DFT results

When substitutional Hf on the Si site neighboring antisite Si on the N sublattice in β-Si3N4 is calculated with HSE06, the pairing energy (Hf_Si^{×} + Si_N^{•} ⇌ (Hf_Si–Si_N)^{•}, energy released on pairing) is -0.04 eV, the pairing energy (Hf_Si^{×} + Si_N^{×} ⇌ (Hf_Si–Si_N)^{×}, energy released on pairing) is 0.48 eV, the pairing energy (Hf_Si^{×} + Si_N′ ⇌ (Hf_Si–Si_N)′, energy released on pairing) is -0.11 eV and the pairing energy (Hf_Si′ + Si_N′ ⇌ (Hf_Si–Si_N)′′, energy released on pairing) is -0.03 eV.
We ran r2SCAN+rVV10 on a learned potential's paths on Te interstitial migration in Cd3ZnTe4 [#215] (path: the easiest) and found that its migration barrier is 0.30 eV.